With r2SCAN+rVV10 with HSE06 band edges, we obtain for I-42d CuGaSe2 (101) covered by Fm-3m Rb2Te (110) a hole barrier from Rb2Te into CuGaSe2 of -1.14 eV and an electron barrier from CuGaSe2 into Rb2Te of 0.0174 eV.